DFT results

Compound	Space group	Method	Result
LiNi20Si2B6	Fm-3m	r2SCAN	net magnetization 0.0 Bohr magnetons per atom
Zr4C3O	Pm-3m	r2SCAN	average volume per atom 13 Å³/atom